Computed values

When tetragonal Sn2PbCaO6 (space group I-42m) is calculated with MACE-MPA-0 (machine-learned potential), the wavenumber of the lowest-lying optical phonon at the Brillouin zone centre (negative if imaginary) is -135.0 cm-1. When hexagonal LiNaSe2 (space group P63/mmc) is calculated with DFT (LDA), the E_f is -0.89 eV/atom. When tetragonal CuMgO2 (space group P4/nmm) is calculated with rev-vdW-DF2, the mass density is 3.756 g/cc, the average nearest-neighbor distance ⟨d_NN⟩ is 1.969 Å, the unit-cell edge length a is 3.905 Å, the lattice constant c is 6.951 Å and the ⟨d⟩ from the Cu site to its 4 NNs is 1.973 Å. When rhombohedral Sn4Ir3Fe (space group R3) (biaxial ε_∥ = +1.6%, (0001) plane) is calculated with RPBE (remark: not the ground state), the calculated band gap is 0.00 eV. We ran DFT-PBEsol on rhombohedral SiC (silicon carbide) (space group R3m) (6 GPa) and found that its unit-cell edge length a is 2.827 Å, its lattice constant c is 35.12 Å, its mass density is 3.287 g/cc, its average nearest-neighbor distance ⟨d_NN⟩ is 1.793 Å, its shortest C nearest-neighbour distance is 1.514 Å and its maximum first-shell C–neighbour separation r_max is 1.880 Å. Experimentally, SiC (phase not stated, 6-layer polytype) at ambient pressure has a density of 3.22 g/cm³ (ceramic, hot-pressed armor grade SiC-N, mixed 6H, 15R, 3C polytypes). When rock-salt zinc sulphide is calculated with DFT-r2SCAN, the energy relative to the P63mc (form 1) phase is 312.9 meV/atom. When tetragonal SnSiC2 (space group P-4m2) is calculated with DFT-PBEsol, the m_e* is 0.29 mₑ. When orthorhombic FeCo (space group Imma) is calculated with DFT-PBE, the average DOS within approximately ±0.4 eV of the Fermi level is 1.172 states/eV per atom, the spin polarisation of the electronic states near the Fermi level is -48.05 %, the maximum local spin moment is 2.613 Bohr magnetons and the energy relative to the R-3m ordering is -5.971 meV/atom. In experiments on FeCo (Pm-3m), the ordered moment is 2.9 μB (for Fe, ordered alloy, neutron diffraction and magnetometer). When CsNaNb2O6 (space group P4/mmm) is calculated with MACE-MPA-0 (machine-learned potential), the wavenumber of the lowest-lying optical phonon at the Brillouin zone centre (negative if imaginary) is -269.1 cm-1. We ran mBJ on orthorhombic ZrSi2O6 (space group C222) (biaxial ε_∥ = +1.2%, (001) plane) and found that its calculated E_g (direct) is 6.414 eV. We ran DFT-PBEsol on PdNiIn3 (space group P3m1) (+1.5% uniaxial strain along [0001]) and found that its average DOS within approximately ±0.2 eV of the Fermi level is 0.303 states/eV per atom and its uniaxial stress (tension positive) is 2.536 GPa. When monoclinic Al2Sc5Sb7 (space group C2/m) is calculated with MS2 (remark: doubtful: it includes the strain energy of another functional's geometry), the E_f is -0.62 eV/atom. We ran DFT-PBEsol on orthorhombic SnTiPb2O6 (space group Amm2) (+2.4% [010]/[001] shear strain) (remark: doubtful: the cells may differ in a second way, such as a distortion that only some of them made, so their differences needn't come from the stated change) and found that its m_e* is 0.37 mₑ. When Cu2InGaO4 (space group P-3m1) is calculated with SCAN, the m_e* is 0.47 mₑ. We ran DFT-r2SCAN on NaBiHf2O6 (space group R3) (on the lattice of NaBiTi2O6) (remark: doubtful) and found that its hole effective mass m_h* harmonically averaged over directions is 2.153 mₑ. We ran revPBE on trigonal NiFe2 (space group P-3m1) and found that its average DOS within approximately ±0.2 eV of the Fermi level is 1.194 states/eV per atom, its average Fermi velocity is 2.717 10⁵ m/s, its spin polarisation of the electronic states near the Fermi level is -53.26 % and its maximum local spin moment is 2.487 Bohr magnetons.